Formula, Symmetry, Method, Nearest neighbours (Zn–Al) [Å], Nearest neighbours (Sc–Al) [Å]
Sc₂ZnAl₂, "C2/m, #12", DFT-r2SCAN, 2.49, 2.89